Computed values

| crystal | symmetry | case | method | remark | result |
|---|---|---|---|---|---|
| wurtzite CdS | P63mc, #186 | - | ensemble Monte Carlo (on r2SCAN's valleys corrected by HSE06) | - | mean electron velocity over the first 50 nm of travel (E = 100 kV/cm) 2.49 10⁷ cm/s; electron drift velocity at 100 kV/cm 1.54 10⁷ cm/s |
| tetragonal GeO2 | - | bands: hse06, direction: fastest, kelvin: 300, field: 100, length: 50 | ensemble Monte Carlo (on r2SCAN's valleys corrected by HSE06) | - | mean electron velocity over the first 50 nm of travel (E = 100 kV/cm) 1.52 10⁷ cm/s; electron mobility parallel to the electric field (Monte Carlo) 470 cm²/Vs |
| hexagonal In2SrP2 | P63/mmc, #194 | bands: hse06, direction: fastest, kelvin: 300, field: 100, length: 50, screening: 0.022 | ensemble Monte Carlo (on r2SCAN's valleys corrected by HSE06, with an input set by hand) | with an input chosen by hand | mean electron velocity over the first 50 nm of travel (E = 100 kV/cm) 2.11 10⁷ cm/s; electron mobility parallel to the electric field (Monte Carlo) 2300 cm²/Vs |
| orthorhombic InCd2AsS2 | Cmc21, #36 | bands: hse06, direction: fastest, kelvin: 300, field: 100, length: 50 | ensemble Monte Carlo (on r2SCAN's valleys corrected by HSE06) | - | mean electron velocity over the first 50 nm of travel (E = 100 kV/cm) 3.97 10⁷ cm/s; electron mobility parallel to the electric field (Monte Carlo) 1400 cm²/Vs |
| monoclinic In2ZnTeS3 | P2/m, #10 | - | ensemble Monte Carlo (on r2SCAN's valleys corrected by HSE06) | - | mean electron velocity over the first 50 nm of travel (E = 100 kV/cm) 1.23 10⁷ cm/s; electron drift velocity at 100 kV/cm 0.90 10⁷ cm/s |
| monoclinic CdCu2SiSe3S | Cm, #8 | - | ensemble Monte Carlo (on r2SCAN's valleys corrected by HSE06) | - | mean electron velocity over the first 50 nm of travel (E = 100 kV/cm) 3.19 10⁷ cm/s; electron drift velocity at 100 kV/cm 0.92 10⁷ cm/s |
| zinc blende InP | F-43m, #216 | bands: hse06, direction: fastest, kelvin: 300, field: 100, length: 50, screening: 0.01185 | ensemble Monte Carlo (on r2SCAN's valleys corrected by HSE06, with an input set by hand) | with an input chosen by hand | mean electron velocity over the first 50 nm of travel (E = 100 kV/cm) 4.94 10⁷ cm/s; electron mobility parallel to the electric field (Monte Carlo) 8000 cm²/Vs |
| inverse spinel SnMg2O4 | Imma, #74 | bands: r2scan, direction: fastest, kelvin: 300, field: 100, length: 50 | Monte Carlo on r2SCAN's valleys | - | mean electron velocity over the first 50 nm of travel (E = 100 kV/cm) 1.13 10⁷ cm/s; electron mobility parallel to the electric field (Monte Carlo) 270 cm²/Vs |
| CuHgCdAlTe4 | I-4 | bands: hse06, direction: fastest, kelvin: 300, field: 100, length: 50 | ensemble Monte Carlo (on r2SCAN's valleys corrected by HSE06) | - | mean electron velocity over the first 50 nm of travel (E = 100 kV/cm) 4.04 10⁷ cm/s; electron mobility parallel to the electric field (Monte Carlo) 1500 cm²/Vs |
| monoclinic AlGa3Li2As2Te4 | Cm, #8 | bands: hse06, direction: fastest, kelvin: 300, field: 100, length: 50 | ensemble Monte Carlo (on r2SCAN's valleys corrected by HSE06) | - | mean electron velocity over the first 50 nm of travel (E = 100 kV/cm) 1.91 10⁷ cm/s; electron mobility parallel to the electric field (Monte Carlo) 1300 cm²/Vs |
| rhombohedral InCd2Mg2AsSe4 | R3m, #160 | bands: hse06, direction: fastest, kelvin: 300, field: 100, length: 50 | ensemble Monte Carlo (on r2SCAN's valleys corrected by HSE06) | - | mean electron velocity over the first 50 nm of travel (E = 100 kV/cm) 3.84 10⁷ cm/s; electron mobility parallel to the electric field (Monte Carlo) 1400 cm²/Vs |
| tetragonal Be2GeO4 | I-42d, #122 | bands: hse06, direction: fastest, kelvin: 300, field: 100, length: 50 | ensemble Monte Carlo (on r2SCAN's valleys corrected by HSE06) | - | mean electron velocity over the first 50 nm of travel (E = 100 kV/cm) 0.93 10⁷ cm/s; electron mobility parallel to the electric field (Monte Carlo) 180 cm²/Vs |
| monoclinic CdNa4P2 | Cc, #9 | bands: hse06, direction: fastest, kelvin: 300, field: 100, length: 50 | ensemble Monte Carlo (on r2SCAN's valleys corrected by HSE06) | - | mean electron velocity over the first 50 nm of travel (E = 100 kV/cm) 3.14 10⁷ cm/s; electron mobility parallel to the electric field (Monte Carlo) 840 cm²/Vs |
| InAlSe3 | Cm | bands: hse06, direction: fastest, kelvin: 300, field: 100, length: 50 | ensemble Monte Carlo (on r2SCAN's valleys corrected by HSE06) | - | mean electron velocity over the first 50 nm of travel (E = 100 kV/cm) 2.43 10⁷ cm/s; electron mobility parallel to the electric field (Monte Carlo) 440 cm²/Vs |
| triclinic AlZnCdHgCuTe5 | P1, #1 | bands: hse06, direction: fastest, kelvin: 300, field: 100, length: 50 | ensemble Monte Carlo (on r2SCAN's valleys corrected by HSE06) | - | mean electron velocity over the first 50 nm of travel (E = 100 kV/cm) 3.87 10⁷ cm/s; electron mobility parallel to the electric field (Monte Carlo) 1500 cm²/Vs |
| Ag2BeSnS4 | I-4 | bands: hse06, direction: fastest, kelvin: 300, field: 100, length: 50 | ensemble Monte Carlo (on r2SCAN's valleys corrected by HSE06) | - | mean electron velocity over the first 50 nm of travel (E = 100 kV/cm) 1.97 10⁷ cm/s; electron mobility parallel to the electric field (Monte Carlo) 520 cm²/Vs |
| tetragonal BeZnCd2S4 | I-4, #82 | bands: hse06, direction: fastest, kelvin: 300, field: 100, length: 50 | ensemble Monte Carlo (on r2SCAN's valleys corrected by HSE06) | - | mean electron velocity over the first 50 nm of travel (E = 100 kV/cm) 1.87 10⁷ cm/s; electron mobility parallel to the electric field (Monte Carlo) 370 cm²/Vs |
| rhombohedral InYSe3 | R3m, #160 | - | ensemble Monte Carlo (on r2SCAN's valleys corrected by HSE06) | - | mean electron velocity over the first 50 nm of travel (E = 100 kV/cm) 1.91 10⁷ cm/s; electron drift velocity at 100 kV/cm 0.94 10⁷ cm/s |
| tetragonal In2TeSe4 | I4/m, #87 | - | ensemble Monte Carlo (on r2SCAN's valleys corrected by HSE06) | with couplings borrowed from higher states | mean electron velocity over the first 50 nm of travel (E = 100 kV/cm) 0.96 10⁷ cm/s; electron drift velocity at 100 kV/cm 0.68 10⁷ cm/s |
| tetragonal Sn2HgMgP4 | I-4, #82 | bands: hse06, direction: fastest, kelvin: 300, field: 100, length: 50 | ensemble Monte Carlo (on r2SCAN's valleys corrected by HSE06) | - | mean electron velocity over the first 50 nm of travel (E = 100 kV/cm) 4.37 10⁷ cm/s; electron mobility parallel to the electric field (Monte Carlo) 3100 cm²/Vs |
| triclinic GaZnHgCuSeS3 | P1, #1 | bands: hse06, direction: fastest, kelvin: 300, field: 100, length: 50 | ensemble Monte Carlo (on r2SCAN's valleys corrected by HSE06) | - | mean electron velocity over the first 50 nm of travel (E = 100 kV/cm) 3.07 10⁷ cm/s; electron mobility parallel to the electric field (Monte Carlo) 750 cm²/Vs |
| tetragonal ordered Mg0.5Zn0.5S | P-4m2, #115 | bands: hse06, direction: fastest, kelvin: 300, field: 100, length: 50, deformation: 0.5 | ensemble Monte Carlo (on r2SCAN's valleys corrected by HSE06, with an input set by hand) | with an input chosen by hand | mean electron velocity over the first 50 nm of travel (E = 100 kV/cm) 1.48 10⁷ cm/s; electron mobility parallel to the electric field (Monte Carlo) 300 cm²/Vs |
| tetragonal InAgSiSe4 | I-4, #82 | bands: hse06, direction: fastest, kelvin: 300, field: 100, length: 50 | ensemble Monte Carlo (on r2SCAN's valleys corrected by HSE06) | - | mean electron velocity over the first 50 nm of travel (E = 100 kV/cm) 2.31 10⁷ cm/s; electron mobility parallel to the electric field (Monte Carlo) 560 cm²/Vs |
| trigonal In6AsP5 | P31m, #157 | bands: r2scan, direction: fastest, kelvin: 300, field: 100, length: 50 | Monte Carlo on r2SCAN's valleys | - | mean electron velocity over the first 50 nm of travel (E = 100 kV/cm) 5.56 10⁷ cm/s; electron mobility parallel to the electric field (Monte Carlo) 5800 cm²/Vs |
| Mg4Te3Se | P-4m2 | - | ensemble Monte Carlo (on r2SCAN's valleys corrected by HSE06) | - | mean electron velocity over the first 50 nm of travel (E = 100 kV/cm) 1.64 10⁷ cm/s; electron drift velocity at 100 kV/cm 1.41 10⁷ cm/s |
| orthorhombic Zn2CdSe3 | Cmc21, #36 | bands: hse06, direction: fastest, kelvin: 300, field: 100, length: 50 | ensemble Monte Carlo (on r2SCAN's valleys corrected by HSE06) | - | mean electron velocity over the first 50 nm of travel (E = 100 kV/cm) 3.62 10⁷ cm/s; electron mobility parallel to the electric field (Monte Carlo) 890 cm²/Vs |
| trigonal CdI | P-3m1, #164 | bands: hse06, direction: fastest, kelvin: 300, field: 100, length: 50 | ensemble Monte Carlo (on r2SCAN's valleys corrected by HSE06) | - | mean electron velocity over the first 50 nm of travel (E = 100 kV/cm) 0.91 10⁷ cm/s; electron mobility parallel to the electric field (Monte Carlo) 190 cm²/Vs |
| NiAs-type MgTe | P63/mmc, #194 | bands: hse06, direction: fastest, kelvin: 300, field: 100, length: 50 | ensemble Monte Carlo (on r2SCAN's valleys corrected by HSE06) | with couplings borrowed from higher states | mean electron velocity over the first 50 nm of travel (E = 100 kV/cm) 1.52 10⁷ cm/s; electron mobility parallel to the electric field (Monte Carlo) 230 cm²/Vs |
| orthorhombic AlInMgS4 | Imma, #74 | bands: hse06, direction: fastest, kelvin: 300, field: 100, length: 50 | ensemble Monte Carlo (on r2SCAN's valleys corrected by HSE06) | - | mean electron velocity over the first 50 nm of travel (E = 100 kV/cm) 1.05 10⁷ cm/s; electron mobility parallel to the electric field (Monte Carlo) 190 cm²/Vs |
| rhombohedral ordered In0.5Ga0.5S | R3m, #160 | bands: hse06, direction: fastest, kelvin: 300, field: 100, length: 50, height: 0.8 | ensemble Monte Carlo (on r2SCAN's valleys corrected by HSE06, with an input set by hand) | with an input chosen by hand | mean electron velocity over the first 50 nm of travel (E = 100 kV/cm) 1.55 10⁷ cm/s; electron mobility parallel to the electric field (Monte Carlo) 370 cm²/Vs |
| rhombohedral MgCaTe2 | R-3m, #166 | bands: hse06, direction: fastest, kelvin: 300, field: 100, length: 50 | ensemble Monte Carlo (on r2SCAN's valleys corrected by HSE06) | - | mean electron velocity over the first 50 nm of travel (E = 100 kV/cm) 1.32 10⁷ cm/s; electron mobility parallel to the electric field (Monte Carlo) 250 cm²/Vs |
| Cd2Si3Se7S | Cm | - | ensemble Monte Carlo (on r2SCAN's valleys corrected by HSE06) | - | mean electron velocity over the first 50 nm of travel (E = 100 kV/cm) 0.97 10⁷ cm/s; electron drift velocity at 100 kV/cm 0.99 10⁷ cm/s |